We ran r2SCAN on Ca2PdAu3Zn4 [P-4m2] and found that its magnitude of CQ(Pd) is 64.4 MHz and its highest nuclear quadrupole resonance frequency of palladium is 19.3 MHz.
When Na2Ni3Cl8 [R-3m] is calculated with r2SCAN+U, the magnitude of CQ(Ni) is 5.72 MHz and the highest nuclear quadrupole resonance frequency of nickel is 2.86 MHz.
We ran r2SCAN on Sr3InRhO6 [R-3c] and found that its magnitude of CQ(In) is 168 MHz, its highest nuclear quadrupole resonance frequency of indium is 28.1 MHz, its principal component of the electric field gradient at the rhodium site is 2.91 ×10²¹ V/m², its asymmetry parameter of the electric field gradient at Rh is 0.00, its principal component of the electric field gradient at the oxygen site is -6.31 ×10²¹ V/m² and its asymmetry parameter of the electric field gradient at O is 0.87.
When NiMn2Te6 [P-31m] is calculated with r2SCAN+rVV10, the magnitude of CQ(Mn) is 8.98 MHz, the highest nuclear quadrupole resonance frequency of manganese is 2.69 MHz, the principal component of the electric field gradient at the tellurium site is 12.8 ×10²¹ V/m² and the asymmetry parameter of the electric field gradient at Te is 0.34.
When Na2Ti2Sb2O [I4/mmm] is calculated with r2SCAN, the magnitude of CQ(Ti) is 29.1 MHz, the highest nuclear quadrupole resonance frequency of titanium is 6.17 MHz, the principal component of the electric field gradient at the antimony site is -5.06 ×10²¹ V/m², the asymmetry parameter of the electric field gradient at Sb is 0.01, the magnitude of CQ(Sb) is 66.5 MHz and the highest nuclear quadrupole resonance frequency of antimony is 19.9 MHz.
We ran r2SCAN on SrPdAl [Pbcm] and found that its magnitude of CQ(Pd) is 142 MHz, its highest nuclear quadrupole resonance frequency of palladium is 42.7 MHz, its principal component of the electric field gradient at the aluminum site is -2.21 ×10²¹ V/m², its asymmetry parameter of the electric field gradient at Al is 0.31, its magnitude of CQ(Al) is 7.83 MHz and its highest nuclear quadrupole resonance frequency of aluminum is 2.31 MHz.
We ran r2SCAN+rVV10 on LiInBr2 [Pnma] and found that its magnitude of CQ(In) is 64.3 MHz and its highest nuclear quadrupole resonance frequency of indium is 10.7 MHz.
When Ni14AlSb [P4/mmm] is calculated with r2SCAN, the magnitude of CQ(Sb) is 30.6 MHz and the highest nuclear quadrupole resonance frequency of antimony is 9.19 MHz.
We ran r2SCAN on YbY2RhPd2Pb3 [Amm2] and found that its magnitude of CQ(Pd) is 218 MHz and its highest nuclear quadrupole resonance frequency of palladium is 65.3 MHz.
When Gd(OH)3 [P63/m] is calculated with r2SCAN, the magnitude of CQ(O) is 7.89 MHz, the highest nuclear quadrupole resonance frequency of oxygen is 2.37 MHz, the principal component of the electric field gradient at the hydrogen site is 4.53 ×10²¹ V/m², the asymmetry parameter of the electric field gradient at H is 0.01, the magnitude of CQ(H) is 0.313 MHz and the highest nuclear quadrupole resonance frequency of hydrogen is 0.236 MHz.
When Na3ScSb2Se6 [C2/m] is calculated with r2SCAN+rVV10, the magnitude of CQ(Sb) is 4.36 MHz and the highest nuclear quadrupole resonance frequency of antimony is 1.22 MHz.
When Ti2FeIr2CuIn2 [P-4m2] is calculated with r2SCAN, the magnitude of CQ(In) is 47.5 MHz and the highest nuclear quadrupole resonance frequency of indium is 7.39 MHz.
When LaMg4Sn2 [P4_2/mnm] is calculated with r2SCAN, the magnitude of CQ(Mg) is 1.55 MHz, the highest nuclear quadrupole resonance frequency of magnesium is 0.456 MHz, the principal component of the electric field gradient at the tin site is 8.73 ×10²¹ V/m² and the asymmetry parameter of the electric field gradient at Sn is 0.13.
When CsKThBr6 [P-31c] is calculated with r2SCAN+rVV10, the magnitude of CQ(K) is 0.830 MHz, the highest nuclear quadrupole resonance frequency of potassium is 0.415 MHz, the principal component of the electric field gradient at the thorium site is -0.25 ×10²¹ V/m², the asymmetry parameter of the electric field gradient at Th is 0.00, the magnitude of CQ(Th) is 18.8 MHz and the highest nuclear quadrupole resonance frequency of thorium is 5.63 MHz.
When PdIn6Ge2 [P-62m] is calculated with r2SCAN, the magnitude of CQ(Ge) is 9.50 MHz and the highest nuclear quadrupole resonance frequency of germanium is 1.58 MHz.
When Rb2In2SnO6 [C2/m] is calculated with r2SCAN, the magnitude of CQ(In) is 149 MHz, the highest nuclear quadrupole resonance frequency of indium is 24.8 MHz, the principal component of the electric field gradient at the tin site is 6.77 ×10²¹ V/m² and the asymmetry parameter of the electric field gradient at Sn is 0.08.
We ran r2SCAN on Zr2CuAl8 [P4/mmm] and found that its magnitude of CQ(Cu) is 14.8 MHz and its highest nuclear quadrupole resonance frequency of copper is 7.39 MHz.
We ran r2SCAN on La2Au4ZnGe3 [P-4m2] and found that its magnitude of CQ(Zn) is 7.90 MHz and its highest nuclear quadrupole resonance frequency of zinc is 2.37 MHz.
We ran r2SCAN on PdPt2B [Imma] and found that its magnitude of CQ(B) is 0.094 MHz and its highest nuclear quadrupole resonance frequency of boron is 0.048 MHz.
When C14H13ClN2PdS [P-1] is calculated with r2SCAN+rVV10, the magnitude of CQ(Cl) is 30.1 MHz and the highest nuclear quadrupole resonance frequency of chlorine is 15.4 MHz.
We ran r2SCAN+U+rVV10 on Rb2LiTiCl6 [C2/m] and found that its magnitude of CQ(Li) is 0.048 MHz, its highest nuclear quadrupole resonance frequency of lithium is 0.025 MHz, its principal component of the electric field gradient at the titanium site is 8.51 ×10²¹ V/m², its asymmetry parameter of the electric field gradient at Ti is 0.66, its magnitude of CQ(Ti) is 50.9 MHz and its highest nuclear quadrupole resonance frequency of titanium is 10.4 MHz.
When TaNbVRu [P4mm] is calculated with r2SCAN, the magnitude of CQ(Nb) is 3.77 MHz, the highest nuclear quadrupole resonance frequency of niobium is 0.629 MHz, the principal component of the electric field gradient at the vanadium site is 3.76 ×10²¹ V/m², the asymmetry parameter of the electric field gradient at V is 0.00, the magnitude of CQ(V) is 4.73 MHz and the highest nuclear quadrupole resonance frequency of vanadium is 1.01 MHz.
We ran r2SCAN on Li2ZrN2 (lithium zirconium nitride) [P-3m1] and found that its magnitude of CQ(Zr) is 10.3 MHz, its highest nuclear quadrupole resonance frequency of zirconium is 3.09 MHz, its principal component of the electric field gradient at the nitrogen site is 0.41 ×10²¹ V/m², its asymmetry parameter of the electric field gradient at N is 0.00, its magnitude of CQ(N) is 0.202 MHz and its highest nuclear quadrupole resonance frequency of nitrogen is 0.152 MHz.
When InAsO4 (indium arsenate) [Pnma] is calculated with r2SCAN, the magnitude of CQ(As) is 28.8 MHz and the highest nuclear quadrupole resonance frequency of arsenic is 16.1 MHz.
We ran r2SCAN+rVV10 on Ag3RuBr6Cl2 [C2/m] and found that its magnitude of CQ(Cl) is 27.2 MHz and its highest nuclear quadrupole resonance frequency of chlorine is 14.4 MHz.
We ran r2SCAN+rVV10 on Tl3BiSc2Te6 [C2/m] and found that its magnitude of CQ(Sc) is 0.818 MHz and its highest nuclear quadrupole resonance frequency of scandium is 0.163 MHz.
When CaTiIr2Ga [I-4m2] is calculated with r2SCAN, the magnitude of CQ(Ti) is 5.90 MHz, the highest nuclear quadrupole resonance frequency of titanium is 1.27 MHz, the principal component of the electric field gradient at the gallium site is 2.09 ×10²¹ V/m², the asymmetry parameter of the electric field gradient at Ga is 0.00, the magnitude of CQ(Ga) is 8.63 MHz and the highest nuclear quadrupole resonance frequency of gallium is 4.32 MHz.
When MnGe (manganese monogermanide) [P6_3/mmc] is calculated with r2SCAN, the magnitude of CQ(Ge) is 8.41 MHz and the highest nuclear quadrupole resonance frequency of germanium is 1.40 MHz.
When Cr2Pd9Zn [P4/mmm] is calculated with r2SCAN, the magnitude of CQ(Zn) is 0.467 MHz and the highest nuclear quadrupole resonance frequency of zinc is 0.140 MHz.
We ran r2SCAN+rVV10 on BaAu2As4 [Fddd] and found that its magnitude of CQ(As) is 126 MHz and its highest nuclear quadrupole resonance frequency of arsenic is 65.9 MHz.
We ran r2SCAN on Ca2Ni3ZnSi4 [P-4m2] and found that its magnitude of CQ(Zn) is 1.82 MHz and its highest nuclear quadrupole resonance frequency of zinc is 0.546 MHz.
We ran r2SCAN on RbH4Cl [Pmmn] and found that its magnitude of CQ(Cl) is 0.110 MHz and its highest nuclear quadrupole resonance frequency of chlorine is 0.058 MHz.